Within r2SCAN ΔSCF on r2SCAN+rVV10 geometries, an Al atom (bonded to O and 2 C, and to O of the surface) of intact adsorbed AlMe2(OiPr) on α-cristobalite SiO2(101) with 4.9 single silanols per nm² (coverage 0.61 per nm²) (remark: its lab check passed, but had no case like this; its calibration, in a metal, may not carry over) is found to have a binding energy Eb of the aluminum 2p3/2 level with respect to the vacuum level of the surface without adsorbates (calibrated to one measured line) of 78.89 eV.
The reaction Si-Si + H2 → Si-H + H-Si of one molecule with one Si-Si bond in a-Si:H with 10 at.% H (H12Si108 model) (at one 2.34 Å bond picked for a low transition state, with the attacked Si bonded to 4 Si, and the leaving Si to 4 Si at angles of 93°, 104° and 139° to the bond, with the molecule beside it, before it reacts) was studied in r2SCAN+rVV10 (remark: a learned potential made the glass), where its QTAIM charge of the attacked Si center equals -0.02 e, its Bader effective charge of the departing Si atom equals 0.07 e, its AIM charge on the attacking hydrogen atom from the reactant molecule equals -0.06 e and its q_Bader(transferred H) equals -0.02 e.
Within r2SCAN with spin–orbit coupling, L12 Pd3Sn (Pm-3m) (r2SCAN structure) is found to have a Fermi velocity averaged over the Fermi surface of 4.32 ×10⁵ m/s.
Within rev-vdW-DF2, the reaction HCl* → Cl* + H* on Si-terminated tetragonal MoSi2(112) precovered with 8.1 Cl per nm² (1.24 nm² cell) (remark: this method missed its lab check on clean surfaces' barriers; the surface itself rearranges; the layer has a lower arrangement that the search missed; counts from the reactant's rearranged layer; the top may be too high, as its layer is in a higher form than the reactant's; may include a further rebuilding of the surface) is found to have an activation energy of the reverse reaction from the separately adsorbed products of 1.12 eV.
An O atom (bonded to 3 In and 1 Zn; 2.77 Å from the defect) at an O vacancy (charge +2; the missing O was bonded to 3 In and 2 Zn; nearest metals In at 2.5 Å, In at 2.5 Å, Zn at 2.5 Å, In at 2.6 Å and Zn at 2.7 Å) in amorphous indium-zinc oxide (1:5 In:Zn) was studied in DFT (r2SCAN) (remark: not checked against measurements; a learned potential made the glass; without the cell's charged background, about 0.2 eV higher per unit of positive charge; with the core hole its sign may differ), where its O 1s binding energy shift in the initial-state approximation, relative to the O mean in the pristine film equals 0.20 eV and its initial-state O 1s core-level shift (CLS) from the same atom's binding energy in the pristine structure equals 0.32 eV.
Within r2SCAN+rVV10, SiH2Cl2 on an unpassivated Si0.5Ge0.5(100) film surface, buckled dimers, primitive (2×2) reconstruction (coverage 0.82 per nm², intact) (remark: one random arrangement of the alloy; at best metastable, as a reacted form is lower in r2SCAN+rVV10) is found to have a sum of the net atomic Bader charges over the adsorbate of -0.01 e and an adsorption-induced vacuum level shift of -0.21 eV.
Within DFT (r2SCAN), an In atom (with a share of the trapped electrons; neighbours O at 2.09, 2.18, 2.24 and 2.26 Å; nearest metal Zn at 2.82 Å; 4.88 Å from the defect) at interstitial H (charge -1; as a hydroxyl; nearest metals Ga at 2.4 Å, Ga at 2.5 Å, Zn at 2.5 Å, Ga at 2.8 Å and In at 2.8 Å) in amorphous InGaZnO4 (cooled at 3 K/ps) (remark: not checked against measurements; a learned potential made the glass; the structure isn't a minimum in HSE06; metals trap two of the electrons, and in HSE06 such forms are almost never as stable as charge +1; includes a lasting rearrangement of the glass; without the cell's charged background, about 0.2 eV higher per unit of positive charge; with the core hole its sign may differ) is found to have an In 1s binding energy shift in the initial-state approximation, relative to the In mean in the pristine film of 0.48 eV and an initial-state In 1s core-level shift (CLS) from the same atom's binding energy in the pristine structure of 0.49 eV.
Within DFT (r2SCAN), interstitial Ru in zinc-blende boron phosphide is found to have a Q_Bader(Ru), q = +2 of 0.09 e, a Q_Bader(Ru), q = +1 of 0.02 e, a Q_Bader(Ru), q = 0 of -0.01 e and a Q_Bader(Ru), q = -1 of -0.12 e.
Within ωB97M(2)//PBE0-D3(BJ), gaseous TaCl2 (remark: a ground state's spin is unsure) is found to have an EBS(MS = 1/2) − E(S = 3/2) of 19.0 kJ/mol.
The etch step (*Si)3SiH + I(g) → (*Si)3Si• + HI(g) (I• taking H) on Si(111):H (1 H per top Si) (1.15 nm² cell) was studied in RPBE//r2SCAN+rVV10 (remark: r2SCAN+rVV10 missed its lab check on barriers; semilocal DFT tends to lower or remove radicals' barriers; the product is barely a minimum; the saddle may be that of another motion), where its reverse activation energy relative to the adsorbed products equals 0.00 eV.
The initial uptake of bis(tert-butylimido)bis(dimethylamido)molybdenum after the inhibitor butanal (100 Pa; a full layer wherever it stays) on bare Mo(110) against amorphous Si3N4 having 4.3 NH2 and 4.3 NH sites per nm² (precursor at 10 Pa) was studied in transition-state theory on r2SCAN+rVV10 (no better than guessing on published processes) (remark: this method missed its lab check on sticking probabilities; first steps on ideal surfaces, not a film's selectivity; one patch of a glass that a learned potential made; the slab has a lower form; this approach missed its lab check on selectivity; uptake on Mo(110) may be too low), where its log10 uptake rate on Mo(110) minus log10 uptake rate on Si3N4 at 150 °C equals -62.1, its log10 uptake rate on Mo(110) minus log10 uptake rate on Si3N4 at 250 °C equals -50.7 and its log10 uptake rate on Mo(110) minus log10 uptake rate on Si3N4 at 350 °C equals -42.9.
Within hybrid DFT (HSE06), a Cu dopant on a Ga site in β-gallia (C2/m) (on the Ga site with 6 O neighbours at a mean 2.00 Å, net spin 3 μB at charge +1 and 2 μB at charge 0) (remark: such energies were too low in their lab check) is found to have a classical (Franck-Condon) emission energy for radiative electron capture at charge +1 of 2.63 eV.
aqueous [Fe(H2O)6]³⁺ (octahedral, sextet) was studied in ωB97M-V/SMD//B3LYP-D4 with no outer waters, where its E(HOMO) equals -12.939 eV, its lowest unoccupied molecular orbital (LUMO) energy (state may be diffuse) equals -2.692 eV, its solvation free energy (continuum model) equals -1959.8 kJ/mol and its μ (center-of-mass origin) equals 3.85 D.
Within r2SCAN with HSE06 band edges, an As dopant on a Si site in orthorhombic disilicon dinitride oxide (Si2ON2) (Cmc21) (remark: an unsure finite-size correction; the host's gap may be too narrow; this method missed its lab check) is found to have a charge-state transition level (3-/-) referenced to the VBM of 5.63 eV and a charge-state transition level (3-/-) under the CBM of 0.98 eV.
Within harmonic transition-state theory on r2SCAN+rVV10//rev-vdW-DF2, the H-transfer step from adsorbed CHNH to the Co(0001) surface, CHNH* → HCN* + H* (remark: the same calculation in rev-vdW-DF2 missed its lab check on barriers) is found to have a log10 kf(200 °C) in s⁻¹ of 1.5, a log10 kf(300 °C) in s⁻¹ of 3.6, a log10 kf(400 °C) in s⁻¹ of 5.0 and a log₁₀(k_−1/s⁻¹), reverse step, per site with θ = 1 for each reacting adsorbate, T = 300 °C of -0.9.
A Cl atom (in Cl5Si2; bonded to Si; Cl-Si 2.04 Å; one of 2 alike) of reacted Si2Cl6 (split into Cl5Si2 (on Hf and O) and Cl (on Hf)) on OH-terminated m-HfO2(-111) (terminal OH: 2.3 nm⁻², bridging OH: 2.3 nm⁻²) (coverage 0.76 per nm²) was studied in PBEsol ΔSCF on r2SCAN+rVV10 geometries (remark: its lab check passed, but had no case like this; other products may be lower), where its binding energy Eb of the chlorine 2p3/2 level with respect to the vacuum level of the surface without adsorbates (calibrated to one measured line) equals 204.58 eV.